ZnAl2As4 in P21 by DFT-r2SCAN -> energy relative to the most stable decomposition products 35 meV/atom
BaIr2B2 in I4/mmm by DFT-r2SCAN -> net spin moment 0.00 μ_B/atom
RuAsTe in P21/c by DFT-r2SCAN -> net spin moment 0.00 μ_B/atom
BaOs2P2 in I4/mmm by DFT-r2SCAN -> plasma energy ħω_p (r2SCAN) 3.31 eV, 300 K resistivity of 8-nm-wide square nanowires calculated with the r²SCAN functional 43.0 uOhm cm, phonon contribution to the resistivity at 77 K (Ziman formula, r2SCAN meta-GGA) 4.95 uOhm cm, r2SCAN phonon-limited TCR at 300 K 0.37 % per K, r2SCAN Drude scattering time τ at 300 K 15.4 fs, ρ_max/ρ_min over crystal directions in r2SCAN 2.67